- Hf0.5Zr0.5O2:(Al,W) in the polar Pca2₁ phase, on 6.25% and 3.12% of cation sites respectively, stress-free, one quasi-random Zr15Hf14Al2WO64 cell, single domain, axis 1 the long one and 3 along the polarization as counted from fluorite: hybrid DFT (HSE06) (remark: not checked against measurements; uncertain, as one strain is very soft) piezoelectric strain coefficient d33 -3.5 pm/V, piezoelectric strain coefficient d31 -12.7 pm/V, piezoelectric strain coefficient d32 -0.7 pm/V, piezoelectric strain coefficient d15 -13.9 pm/V, piezoelectric strain coefficient d24 7.5 pm/V
- (0001)/(111)-oriented Ru(hcp)/Ir(fcc) interface, listed from the bottom up, strained by up to 0.3%, each crystal's close-packed rows turned from the last one's by 22°: LAK + Landauer transport (remark: the same calculation in r2SCAN missed its lab check; an idealized interface) RA product 0.690 fΩ m², electron reflection coefficient R (mean), bottom Ru side incidence 52.7 %, R̄ (incident from top Ir) 57.5 %, Landauer conductance divided by cross-sectional area 0.7981 ×10¹⁵ S/m²
- amorphous SiO2 with one OH group to six Si (modelled as Si36O75H6), one Kr atom: transition-state theory on r2SCAN on r2SCAN+rVV10 geometries (remark: not checked against measurements; the glass is a bond-switching model; may hold only below about 10^5 Pa; uncertain by an order of magnitude or more; a real film may be far more permeable) dilute-gas permeability at 25 °C (log10 of the value in mol/(m s Pa), median of 5 cells) -42.2
- Ge [Fd-3m], in compression along [110], other stresses relaxed: DFT (r2SCAN) compressive true stress σ_true at 12% compressive strain 20.2 GPa, compressive true stress σ_true at 14% compressive strain 22.7 GPa, compressive true stress σ_true at 15% compressive strain 23.0 GPa, compressive true stress σ_true at 15.5% compressive strain 22.7 GPa, compressive true stress σ_true at 16% compressive strain 20.6 GPa
- AlMe2Cl adsorbed on bare GaN(10-10), coverage 1.01 per nm², intact: rev-vdW-DF2//r2SCAN+rVV10 (remark: not checked against measurements; at best metastable, as a reacted form is lower in r2SCAN+rVV10) ΔE_ads relative to ½ [Al(CH3)2Cl]2(g) -1.98 eV
- ordered InAs0.25P0.75 [P-43m, cubic], germanium atom occupying a phosphorus lattice site (Ge(P)), an ordered alloy: DD-RSH-CAM (remark: not converged with the cell's size; this method missed its lab check on levels) ZPL position for electron capture by a center of charge 0 0.94 eV, relaxation energy for electron capture in charge state 0 0.24 eV, mean phonon energy Eph for capture of an electron by the 0 charge state 22 meV, lower-bound Huang-Rhys factor for capture of an electron by the defect with charge 0 11.3, classical ΔEb for nonradiative electron capture at charge 0 0.50 eV, free-to-bound emission peak (radiative electron capture, initial q = 0) 0.70 eV
- cubic dysprosium sesquioxide, carbon interstitial (C(i)): hybrid DFT (HSE06) (remark: a lower state may be missing; the host's gap may be too narrow; this method missed its lab check; 4f levels left out) (+4/+2) defect level above the top of the valence band 2.42 eV, (+4/+2) defect level below the bottom of the conduction band 3.05 eV, (+2/+1) defect level above the top of the valence band 3.11 eV, (+2/+1) defect level below the bottom of the conduction band 2.37 eV, (+1/-1) defect level above the top of the valence band 3.58 eV, (+1/-1) defect level below the bottom of the conduction band 1.89 eV
- the aqueous cleavage of the Si-N bond of SiH3-NHSiH3 (a cluster model of hydrogen-rich nitride or polysilazane) by H3PO4, 3 further explicit waters, etchant at 1 mol/L, direct path with no adduct: r2SCAN-D4/SMD//B3LYP-D4 (remark: this method missed its lab check; ωB97M-V's Si-N barriers are far below those from measured etch rates) maximum Gibbs energy rise from the reactants or any minimum to a later transition state at 25 °C 50.6 kJ mol⁻¹, log10 k (Eyring, per bond, k in s⁻¹, 25 °C, 1 M etchant) 3.9
- α-cristobalite SiO2(101) slab bearing 4.9 single silanols (≡Si-OH) per square nanometer of surface, band of the O-H stretch of hydrogen-bonded OH bonded to Si (the higher in wavenumber of 2 such; one mode per cell) at the reacting site after the step O-H* + SiMe2(NMe2)2 → O-SiMe(NMe2)2* + CH4, 1.6 nm² cell: DFT-PBEsol (remark: not checked against measurements; the product may have lower forms; rough, from few k-points) IIR per cell (in-plane, x + y) 960 km/mol
- RuO4* dissociation to RuO3* + O* on O/Ru(10-15) with an initial coverage of 8.9 O atoms/nm², 1.35 nm² cell: rev-vdW-DF2 (remark: the barrier may be too high, as the path starts above the reactants' lowest state; the layer rearranges into a higher form than its reference, and a lower one may exist; the search may have missed a lower arrangement of the layer; the saddle is mainly another motion than the bond's breaking) r(Ru···O) of the scissile bond in the transition structure 2.15 angstrom, absolute value of the transition-state imaginary frequency, frozen slab 112 cm⁻¹, net Bader charge of the adsorbate at the transition state -1.69 e, ΔE_ZPE‡ for the forward reaction -0.02 eV
- single Ca atom on freestanding pristine monolayer 1T-SnS2: HSE06+rVV10 on r2SCAN+rVV10 geometries (remark: not checked against measurements) activation energy for penetration of the sheet from its lowest-energy site 3.19 eV
- the reaction CH3CCH* → CH3CC* + H* on Si-terminated NiSi2(111): harmonic transition-state theory on optB88-vdW//rev-vdW-DF2 (remark: the same calculation in rev-vdW-DF2 missed its lab check on barriers) log10 k_fwd (s⁻¹) at 200 °C 0.0, log10 k_fwd (s⁻¹) at 300 °C 2.4, log10 k_fwd (s⁻¹) at 400 °C 4.1, log10 kb (s⁻¹ per site, unit coverages) at 300 °C 7.1, log10 of the reactive sticking probability at 300 °C -0.6
- scandium trialuminide [Pm-3m, cubic], W_Sc at the (111) SISF, with a shift of 1/3[-1-12]: PBEsol on r2SCAN geometries (remark: not checked against measurements; the reference site may not be converged) segregation energy at the site closest to the fault plane (negative = bound) -0.161 eV, E_seg at the most stable site near the fault, negative for binding -0.179 eV
- epitaxial Ni strained to the in-plane lattice of W(100): r2SCAN+rVV10 lattice mismatch strain with respect to the film's own fcc (100) (positive for a film in tension) 29.0 %, misfit strain εm, bcc (100) reference at equal volume per atom (tensile positive) 14.9 %
- amorphous In-Ga-Zn-O (In:Ga:Zn = 1:3:6), Zn atom (neighbours O at 1.91, 1.94, 1.96 and 2.02 Å; nearest metal Zn at 2.91 Å; 3.95 Å from the defect) at interstitial H (charge 0; as H on metal; nearest metals Zn at 1.7 Å, Zn at 1.7 Å, Zn at 2.6 Å, Zn at 3.3 Å and Ga at 3.4 Å): DFT (r2SCAN) (remark: a learned potential made the glass; the structure isn't a minimum in HSE06; the isotropic part lacks core polarization; this form is never the stable one in HSE06) isotropic ⁶⁷Zn hyperfine coupling constant -16.4 MHz, ⁶⁷Zn hyperfine principal value (smallest in magnitude) -12.7 MHz, ⁶⁷Zn hyperfine principal value (intermediate in magnitude) -15.7 MHz, largest-magnitude principal value of the ⁶⁷Zn hyperfine tensor -20.9 MHz
- lead zirconate titanate 50/50 [R3m, rhombohedral], tin atom occupying a titanium lattice site (Sn(Ti)): DD-RSH-CAM max. stable charge state q 1 e, lowest charge state that is stable 0.00 e
- melt-quenched amorphous InGaZnO4 (quench rate 270 K/ps), O atom (bonded to 3 In and 1 Ga; 2.98 Å from the defect) at an O vacancy holding two H (charge 0; as two H on metals; the missing O was bonded to 2 In, 1 Ga and 1 Zn; nearest metals Ga at 1.8 Å, In at 2.2 Å, In at 2.3 Å, Zn at 2.3 Å and In at 3.6 Å): HSE06 on r2SCAN geometries (remark: such values missed their lab check; a learned potential made the glass) electric quadrupole coupling constant C_Q of the O-17 nucleus -1.93 MHz
- zincblende boron nitride, magnesium atom occupying a boron lattice site (Mg(B)), charge -1, no free-carrier scattering, 1e20 defects/cm³: r2SCAN + T-matrix and Boltzmann transport (remark: this method missed its lab check on dopants that give free carriers; the defect's scattering is probably a little low) mean phonon-defect scattering rate τ⁻¹ at a frequency of 3 THz 0.21 ns⁻¹, mean phonon-defect scattering rate τ⁻¹ at a frequency of 4 THz 0.79 ns⁻¹, mean phonon-defect scattering rate τ⁻¹ at a frequency of 6 THz 7.3 ns⁻¹, mean phonon-defect scattering rate τ⁻¹ at a frequency of 8 THz 96 ns⁻¹, mean phonon-defect scattering rate τ⁻¹ at a frequency of 12 THz 150 ns⁻¹, mean phonon-defect scattering rate τ⁻¹ at a frequency of 16 THz 110 ns⁻¹
- the gas-phase dissociation TaCl2I⁻ → TaClI + Cl⁻: ωB97M-V//ωB97X-D3(BJ) (remark: not checked against measurements; a ground state's spin is unsure) fragmentation energy at 0 K 2.91 eV
- clean Si(001)-(2×1) with one C substituted at the closest like top-layer site that is not bonded to the reaction site, reaction SiH3CH3(g) → SiH2CH3* + H* (dissociative adsorption) at the two atoms of one dimer (bare Si and bare Si), 2.36 nm² cell: transition-state theory on rev-vdW-DF2//r2SCAN+rVV10 (remark: r2SCAN+rVV10 missed its lab check on barriers) lg(r/s⁻¹) per free surface site, gas → TS, 1 Torr, 400 °C 2.8, lg(r/s⁻¹) per free surface site, gas → TS, 1 Torr, 600 °C 2.6, lg(r/s⁻¹) per free surface site, gas → TS, 1 Torr, 800 °C 2.5, lg(r/s⁻¹) per free surface site, gas → TS, 1 Torr, 1000 °C 2.5, log10(k/s⁻¹) from the adsorbed state at 400 °C 10.0, log10(k/s⁻¹) from the adsorbed state at 600 °C 10.5
- otherwise H-terminated Si(001)-(2×1) with nonrebonded SB steps, reaction Cl* + H* → HCl(g) (recombinative desorption) at two neighbouring atoms of a step's edge (Si-Cl and Si-H), 4.73 nm² cell: r2SCAN+rVV10 (remark: its electronic state is in doubt) zero-point vibrational energy (ZPVE) correction to the reaction energy for forming the separated products -0.08 eV
- polar Pca2₁ phase of HfO2 with 6.25 cat.% Sr and compensating vacancies on 3.12% of O sites, (001) film at +2% biaxial strain, one quasi-random Hf30Sr2O62 cell: r2SCAN+rVV10 (remark: not checked against measurements) average clamped static dielectric constant 23.7, clamped out-of-plane dielectric constant of the film (static) 24.7, one third of the trace of the optical dielectric tensor 4.60, static dielectric constant along the long a axis at fixed strain 21.4, κ along b (static, fixed strain) 25.1, polar-axis (c) static dielectric constant, strain-clamped 24.7
- amorphous WO3 with 4.1 × 10¹⁴ OH/cm² (model of W native oxide), reaction O-H* + MoCl5 → O-MoCl4* + HCl at a full inhibitor layer of bis(dimethylamino)dimethylsilane (bound by SiMe2(NMe2)2 + 2 H* → SiC4H13N* + C2H7N; 2.0 per nm²), less one molecule per cell,, 1.46 nm² cell: HSE06-D3(BJ)//r2SCAN+rVV10 (remark: not checked against measurements; a product has no bond to the surface, and might desorb; a surface atom is drawn up, over an unknown barrier; one patch of a glass that a learned potential made) reaction energy to the adsorbed products, relative to the separated reactants -2.08 eV, reaction energy from the separated reactants to the separated products -1.91 eV
- Sn on S's site in free-standing monolayer 1T-HfS2: hybrid DFT (HSE06) (remark: such values missed their lab check) (-1/-2) defect level above the top of the valence band 2.61 eV, (-1/-2) defect level below the bottom of the conduction band -0.43 eV, (-1/-2) charge transition level relative to the vacuum level -4.45 eV
- moly disilicide [I4/mmm, tetragonal], aluminum interstitial (Al(i)): RPBE on r2SCAN geometries (remark: not checked against measurements; may not be converged with the cell's size; it pushes an atom of Si off its site) E_sol(Al) vs. bulk Al 4.84 eV
- hexagonal ZnO (P63mc) with In substituting for 6.25% of the Zn atoms (2.6×10²¹ cm⁻³), periodic array of neutral dopants, at the undoped r2SCAN lattice, no spin-orbit coupling: HSE06 on r2SCAN geometries (remark: this method missed its lab check) Burstein–Moss shift of the undoped host at the same electron concentration in the rigid-band approximation 1.999 eV, optical effective mass m*_opt from rigidly filling the undoped host's conduction band with as many electrons 0.550 m_0, unscreened free-carrier plasma energy from rigid filling of the undoped host's conduction bands to the same electron concentration 2.57 eV
- Ruddlesden-Popper Sr3Ti2O7, (001) film clamped to the lattice of SrRuO3, space group I4/mmm, the ideal Ruddlesden-Popper cell's axes a ≤ b: DFT-PBEsol (remark: not checked against measurements) unit cell parameter a 3.900 angstrom, b 3.900 angstrom, lattice parameter c 20.175 angstrom, Vf.u. 153.44 Å³, average cation–anion–cation bond angle between linked octahedra 178.5 °
- zinc-blende SiGe [F-43m], vacancy of Ge next to a vacancy of Si, an ordered alloy, in its lowest form at each charge: hybrid DFT (HSE06) (remark: the spin is unsure; a charge isn't stable at this strain; not checked against measurements) hydrostatic strain-induced shift in formation energy for charge state q = -3 at ΔV/V = +1.5%, with EF at the valence band maximum 262 meV, ΔEf at +2% biaxial strain in the (001) plane, lowest-energy defect orientation, q = -3, EF = E_VBM -306 meV, strain-induced shift in formation energy for the lowest-energy defect orientation, uniaxial stress along [110], +1% strain, q = -3, EF = E_VBM -67 meV
- SnCl(OH)2⁺ + OH + 2e⁻ channel in electron ionization of gas-phase SnCl(OH)3: B2GP-PLYP-D3(BJ)//ωB97X-D3(BJ) (remark: not checked against measurements) thermochemical threshold at 0 K 11.94 eV
- amorphous In-Ga-Zn-O (In:Ga:Zn = 2:2:1), O atom (bonded to 2 In and 1 Ga at 1.93 to 2.14 Å), defect-free, quenched sample 4: r2SCAN with semicore states (remark: such values missed their lab check; a learned potential made the glass) electric quadrupole coupling constant C_Q of the O-17 nucleus 5.01 MHz
- gaseous CoOI, name: iodooxocobalt: ωB97M-V//ωB97X-D3(BJ) negative-ion energy change on relaxing from the neutral's geometry -0.06 eV
- individual W adatom on top of the second pseudomorphic W layer on Mo(110): DFT-PBEsol (remark: the same calculation in r2SCAN+rVV10 missed its lab check on metal adatoms; the added element's arrangement is assumed) E_ads (vs. isolated atom, negative = bound) -7.517 eV